Simulation summary

Compound & Case & Theory & Remark & CBM depth below vacuum [eV] \\
\hline
WMo$_{2}$S$_{6}$ & nanosheet, strained +4.5% along both in-plane axes & WC & - & 4.93 \\
WMoO$_{6}$ & nanosheet, strained -0.8% along both in-plane axes & DFT (LDA) & doubtful & 7.07 \\
AuF & sheet, on the lattice of TlF & DFT-PBEsol & - & 6.22 \\
CdCl$_{2}$ (cadmium dichloride) & nanosheet & DFT-r2SCAN & - & 3.73 \\